Calculated properties

formula; functional; remark; valence offset (film less substrate) [eV]; conduction offset (film less substrate) [eV]
magnesium iodide (0001)/nickel bromide (0001) stack; r2SCAN+rVV10 with HSE06 band edges; -; 0.450; 1.31
Pm-3m KMgF3(100) on P4/nmm CaHI(001); r2SCAN+rVV10 with HSE06 band edges; -; -2.37; 3.51
P42/mnm MgF2(100) on R-3c Ba3W2O9(11-20); r2SCAN+rVV10 with HSE06 band edges; -; -4.23; 0.479
F-43m ZnS(110) on Ia-3 Ho2O3(110); r2SCAN+rVV10 with HSE06 band edges; 4f levels left out; 1.77; -0.360
cubic zinc sulfide (110)/RbDyO2(10-14) stack; r2SCAN+rVV10 with HSE06 band edges; 4f levels left out; 0.624; -1.01
potassium fluoride (100)/indium tantalate (110) stack; r2SCAN+rVV10 with HSE06 band edges; -; -0.522; 2.52
R-3m KErS2(10-14) on P3221 SiO2(10-10); r2SCAN+rVV10 with HSE06 band edges; 4f levels left out; 2.16; -2.50
beryllium oxide (10-10)/strontium oxide (100) stack; r2SCAN+rVV10 with HSE06 band edges; -; -1.36; 3.46
RbTmO2(10-14)/InGaN2(010) [wurtzite (10-10)] stack; r2SCAN+rVV10 with HSE06 band edges; 4f levels left out; -1.48; 2.05
xenon(100)/indium antimonide (100) stack; r2SCAN+rVV10 with HSE06 band edges; -; -3.73; 3.15
sodium magnesium fluoride (001)/gadolinium aluminate (001) stack; r2SCAN+rVV10 with HSE06 band edges; 4f levels left out; -3.32; -0.550
Cu2ZnSiTe4(001)/calcium magnesium nitride (0001) stack; r2SCAN+rVV10 with HSE06 band edges; -; 0.278; -2.15